Q: What does transition-state theory on rev-vdW-DF2//r²SCAN+rVV10 (no better than guessing on published processes) give for the initial uptake of HfCl4 after the inhibitor pyrrole (100 Pa; a full layer wherever it stays) on adsorbate-free W(110) against non-crystalline Si₃N₄ with 4.3 NH₂ and 4.3 NH per square nanometre (precursor partial pressure 10 Pa) (remark: this method missed its lab check on sticking probabilities; first steps on ideal surfaces, not a film's selectivity; one patch of a glass that a learned potential made; the slab has a lower form; this approach missed its lab check on selectivity; uptake on Si3N4 is rough; uptake on W(110) may be too low)?
A: The log10 of the ratio of the uptake rate on W(110) to that on Si₃N₄ at 150 °C is -13.7, the log10 of the ratio of the uptake rate on W(110) to that on Si₃N₄ at 250 °C is -12.1 and the log10 of the ratio of the uptake rate on W(110) to that on Si₃N₄ at 350 °C is -11.0.